Calculated properties

When ordered AlP<sub>0.25</sub>As<sub>0.5</sub>Sb<sub>0.25</sub> (No. 160) is calculated with PET-OMat-S (machine-learned potential), the incompressibility is 63 GPa.
When Sr2Cu2PAs (P-6m2) is calculated with PET-OMat-S (machine-learned potential), the incompressibility is 60 GPa.
When AgCaIS (No. 166) is calculated with rVV10, the incompressibility is 30 GPa.
We ran PBEsol on ZnSiN2 (P3m1) and found that its incompressibility is 185 GPa.
We ran PET-OMAD-S (machine-learned potential) on MoNb<sub>2</sub>TaW<sub>2</sub> (No. 38) and found that its incompressibility is 215 GPa.
We ran PBEsol on AgBiCl<sub>6</sub>Rb<sub>2</sub> (No. 225) and found that its incompressibility is 30 GPa.
When SrLa2Zn3 (P4/mmm) is calculated with PET-MAD-S 1.6 (machine-learned potential), the incompressibility is 38 GPa.
We ran PET-OMat-S+D3(BJ) (machine-learned potential) on B<sub>2</sub>MgS<sub>2</sub>Se<sub>2</sub> (No. 8) and found that its incompressibility is 38 GPa.
We ran PBEsol on AlCuLa (No. 44) and found that its incompressibility is 58 GPa.
When Ca<sub>3</sub>LaSr<sub>2</sub> (No. 123) is calculated with PBEsol, the incompressibility is 17 GPa.
When AgAlGa<sub>2</sub>Gd (No. 119) is calculated with r2SCAN, the incompressibility is 89 GPa.
We ran PET-OMAD-S (machine-learned potential) on BBiSi<sub>2</sub> (No. 122) and found that its incompressibility is 87 GPa.